Computed values

We ran ωB97M-V//ωB97X-D3(BJ) on the gas-phase oxidative addition IrCp + CH3OH → IrH(CH3O)Cp (remark: this method missed its lab check on activation energies; strong spin-orbit coupling is left out) and found that its activation enthalpy at 298 K (from separated reactants, singlet path) is -60.4 kJ/mol.
We ran r2SCAN+rVV10 on rev-vdW-DF2 geometries on an ordered monolayer of the thiol C10H5F17S (R-SH → RS* + H*, R = 1H,1H,2H,2H-perfluorodecyl, H* on a surface anion) on (001) face of bare monoclinic ZrO2 (molecular coverage 1.86 nm⁻², 1 per periodic cell) (remark: this kind of calculation missed its lab check; such changes were mostly too negative; the surface may rebuild to a lower form) and found that its change in work function on coating (the step in the vacuum level, with no band bending) is -0.13 eV.
When the aqueous cleavage of the Si-B bond of SiH2(OH)-BH3⁻ (a cluster model of boron-doped silicon) by acid hydrolysis with H3O⁺ (microsolvated by 3 additional H2O, c(etchant) = 1 mol/L, direct path without an adduct) is calculated with LC-ωPBE-D3(BJ)/SMD//B3LYP-D4 (remark: this method missed its lab check; the change with temperature is unreliable; probably too high, as the hydronium must stay beside the bond), the log10 of the Eyring rate per bond in s⁻¹ (80 °C, 1 mol/L of etchant) is 1.0 and the log10 of the Eyring rate per bond in s⁻¹ (160 °C, 1 mol/L of etchant) is 1.6.
We ran transition-state theory on r2SCAN+rVV10 with RPBE's prefactor on an individual Sn atom on the (100) surface of Fe (remark: this method missed its lab check on barriers) and found that its rate per path of hopping in the easiest direction (25 °C) is 0.00014 s⁻¹, its rate per path of hopping in the easiest direction (100 °C) is 0.25 s⁻¹, its rate per path of hopping in the easiest direction (250 °C) is 1300 s⁻¹ and its rate per path of hopping in the easiest direction (400 °C) is 150000 s⁻¹.
When an In atom (bonded to 5 O and 1 H; to 6 O without the defect; 1.92 Å from the defect) at an O vacancy with one H 3.8 Å away (charge -1; as H on metal; the missing O was bonded to 3 In; the metals nearest to the vacant site are In at 1.8 Å, In at 1.9 Å, In at 2.2 Å, In at 3.5 Å and In at 3.5 Å) in am-In2O3 is calculated with LAK on r2SCAN geometries (remark: such values missed their lab check, which had only other elements; a learned potential made the glass; it may ionize in a larger cell; metals trap two of the electrons, and in HSE06 such forms are almost never as stable as charge +1), the quadrupole coupling C_Q of ¹¹⁵In is -145 MHz.
We ran LC-ωPBE-D3(BJ)/SMD//B3LYP-D4 on the conversion of Al(OH)2(NHAlF2(H2O))(H2O) into Al(OH)2(NH2)(H2O) and AlF3(H2O) by reaction with HF in water (in pure water, 1 M undissociated molecules, continuum solvation only) (remark: checked against only a few measurements; the continuum hydrates HF too weakly) and found that its Gibbs energy of reaction at 25 °C is -78.2 kJ/mol.
When the Si–F cleavage reaction of Si(OH)3-F with OH⁻ in water (associative pathway, 4 additional explicit waters, etchant concentration 1 mol/L) is calculated with DLPNO-CCSD(T)/CBS//B3LYP-D4 plus ωB97M-V/SMD solvation (remark: this method missed its lab check), the Gibbs energy of the reactant complex relative to the separated reactants (25 °C) is -22.0 kJ/mol, the Gibbs energy of the first transition state relative to the separated reactants (Si-O forms and 2 H transfers, 25 °C) is 26.5 kJ/mol, the Gibbs energy of the intermediate relative to the separated reactants (adduct, 25 °C) is -20.7 kJ/mol, the Gibbs energy of the second transition state relative to the separated reactants (Si-F breaks, 25 °C) is -4.5 kJ/mol and the Gibbs energy of the product complex relative to the separated reactants (25 °C) is -34.0 kJ/mol.
When an O atom (bonded to 1 In and 3 Zn at 1.88 to 2.15 Å) in amorphous In-Zn oxide (In:Zn = 1:5) (defect-free, quenched sample 6) is calculated with r2SCAN (remark: such values missed their lab check; a learned potential made the glass), the quadrupole coupling C_Q of ¹⁷O is 2.26 MHz and the field-gradient asymmetry η is 0.87.